crystal  space group  case  theory  remark  result
scheelite-type calcium molybdate  I41/a  native calcium interstitial (Ca_i), optimal growth conditions for forming the defect  r2SCAN with HSE06 band edges  further charges may be stable  formation energy with Fermi level at valence band top (charge +2) -3.61 eV; formation energy with Fermi level at valence band top (charge +1) -0.16 eV; formation energy with Fermi level at valence band top (charge 0) 3.97 eV
Cu2HgSe2SiTe2  C2  lithium dopant on a mercury site (LiHg), optimal growth conditions for forming the defect  r2SCAN+rVV10 with HSE06 band edges  -  formation energy with Fermi level at valence band top (charge 0) 0.49 eV; formation energy with Fermi level at valence band top (charge -1) 0.51 eV
AcAgCaTe3  P21/m  antisite actinium on the calcium sublattice (AcCa), optimal growth conditions for forming the defect  r2SCAN+rVV10 with HSE06 band edges  -  formation energy with Fermi level at valence band top (charge +1) -0.45 eV; formation energy with Fermi level at valence band top (charge 0) 1.00 eV
ordered Sr0.25Ca0.75O  Pm-3m  antisite strontium on the calcium sublattice (SrCa), optimal growth conditions for forming the defect  r2SCAN with HSE06 band edges  -  formation energy with Fermi level at valence band top (charge 0) 0.03 eV